First-principles data

Calculations on a neutral copper-on-cobalt antisite (Cu_Co) (4-fold site) in Y₂CuCo₃Ge₄ (P4̄m2, No. 115) (30-atom cell, μi = μi(pure element)) with SevenNet-l3i5 (machine-learned potential) yield a ΔEf of -0.13 eV.

With MS-PBEl, we obtain for a neutral arsenic-on-niobium antisite (As_Nb) in AsNbO₄ (Pc, No. 7) (24-atom cell, μi = μi(pure element)) (remark: doubtful: it includes the strain energy of another functional's geometry) a ΔEf of 6.27 eV.

With SevenNet-l3i5 (machine-learned potential), we obtain for a neutral selenium-on-indium antisite (Se_In) in a sheet of InSbSSe₂ (35-atom cell, μi = μi(pure element)) a ΔEf of 1.36 eV.

Calculations on a neutral interstitial carbon atom (Cᵢ) in Ag₇Sn (Fm3̄m, No. 225) (32-atom cell, Ag-rich growth conditions) with PET-OMAD-S (machine-learned potential) yield a ΔEf of 3.98 eV.

Calculations on a neutral copper vacancy (V_Cu) in Hf₂FeCu (Fm3̄m, No. 225) (32-atom cell, μi = μi(pure element)) with PET-OMat-S (machine-learned potential) yield a ΔEf of 0.65 eV.

With SevenNet-0 (machine-learned potential), we obtain for a neutral scandium-on-silver antisite (Sc_Ag) in Sc₂AgSi₂ (P4/mbm, No. 127) (30-atom cell, μi = μi(pure element)) a ΔEf of -0.42 eV.

Calculations on a neutral germanium-on-tin antisite (Ge_Sn) in SnGe₁₁ (R3, No. 146) (48-atom cell, Sn-rich growth conditions) with PET-MAD-S 1.6 (machine-learned potential) yield a ΔEf of -0.18 eV.

With MACE-MPA-0 (machine-learned potential), we obtain for a neutral aluminum vacancy (V_Al) (site 3 of 5) in ordered AlP₀.₈Sb₀.₂ (Cm, No. 8) (50-atom cell, μi = μi(pure element)) a ΔEf of 2.77 eV.

With HSE, we obtain for a neutral nickel-on-gold antisite (Ni_Au) in TbNi₄Au (F4̄3m, No. 216) (24-atom cell, μi = μi(pure element)) (remark: doubtful: it includes the strain energy of another functional's geometry) a ΔEf of -3.84 eV.

With TM, we obtain for a neutral Pb vacancy (site 1 of 2) in PbSnSe2 (P-1) (24-atom cell, from the pure elements) (remark: doubtful: it includes the strain energy of another functional's geometry) a ΔEf of 1.20 eV.

With GGA-PBEsol, we obtain for a neutral barium vacancy (V_Ba) in BaIrGa₂ (P6₃/mmc, No. 194) (32-atom cell, μi = μi(pure element)) a ΔEf of 2.66 eV.

Calculations on a neutral interstitial boron atom (Bᵢ) in B2 LaTl (32-atom cell, La-rich growth conditions) with GGA-PBEsol yield a ΔEf of 1.28 eV.

With PET-OMat-S (machine-learned potential), we obtain for a neutral gallium vacancy (V_Ga) (12-fold site) in LaCu₄Ga₆ (P6̄m2, No. 187) (33-atom cell, μi = μi(pure element)) a ΔEf of 0.82 eV.

Calculations on a neutral Cd interstitial in CdHgZn6Se8 (P-42m) (32-atom cell, from the pure elements) with GGA-PBEsol yield a ΔEf of 2.03 eV.

With GGA-PBEsol, we obtain for a neutral Zn-on-Sn antisite in MgSnZn2O4 (Cm) (32-atom cell, from the pure elements) a ΔEf of -1.21 eV.

Calculations on a neutral lanthanum vacancy (V_La) in rock-salt lanthanum monosulfide (32-atom cell, S-rich growth conditions) with GGA-PBEsol yield a ΔEf of -1.61 eV.

Calculations on a neutral oxygen vacancy (V_O) (site 3 of 4) in MgZn₆O₇ (Imm2, No. 44) (28-atom cell, μi = μi(pure element)) with HSE (remark: doubtful: it includes the strain energy of another functional's geometry) yield a ΔEf of 3.97 eV.

Calculations on a neutral aluminum-on-nickel antisite (Al_Ni) in Zr₂NiAu₃Al₂ (P3m1, No. 156) (32-atom cell, μi = μi(pure element)) with HSE (remark: doubtful: it includes the strain energy of another functional's geometry) yield a ΔEf of 0.83 eV.

Calculations on a neutral manganese vacancy (V_Mn) (site 1 of 3) in Mn₄CrO₈ (C2/m, No. 12) (26-atom cell, μi = μi(pure element)) with r²SCAN (remark: not the ground state) yield a ΔEf of 4.27 eV.

With MS-PBEl, we obtain for a neutral In vacancy in Ti3Ir4In (P4/mmm) (32-atom cell, from the pure elements) (remark: doubtful: it includes the strain energy of another functional's geometry) a ΔEf of 2.04 eV.

With r²SCAN, we obtain for a neutral yttrium-on-magnesium antisite (Y_Mg) in MgYHgTl (F4̄3m, No. 216) (32-atom cell, μi = μi(pure element)) a ΔEf of -0.17 eV.

With LDA, we obtain for a neutral tellurium-on-zinc antisite (Te_Zn) (site 3 of 3) in ordered Cd₀.₂₅Zn₀.₇₅S₀.₅Te₀.₅ (Pm, No. 6) (32-atom cell, μi = μi(pure element)) (remark: doubtful: it includes the strain energy of another functional's geometry) a ΔEf of 2.58 eV.

With HSE, we obtain for a neutral germanium vacancy (V_Ge) (4-fold site) in Ba₂Zn₄InGe₃ (P4̄m2, No. 115) (30-atom cell, μi = μi(pure element)) (remark: doubtful: it includes the strain energy of another functional's geometry) a ΔEf of 0.95 eV.

Calculations on a neutral lanthanum-on-aluminum antisite (La_Al) (site 2 of 2) in LaBiAl₂O₆ (R3, No. 146) (40-atom cell, μi = μi(pure element)) with r²SCAN+D3(BJ)-ATM yield a ΔEf of 4.87 eV.